Simulation summary

At the r2SCAN level, O at the symmetric [1-100] tilt grain boundary with (11-21) boundary plane in hcp Ru (one solute atom per 0.84 nm²) (remark: this method missed its lab check) shows a segregation energy from an interstitial site in bulk Ru (negative if bound) (most stable site) of -0.60 eV.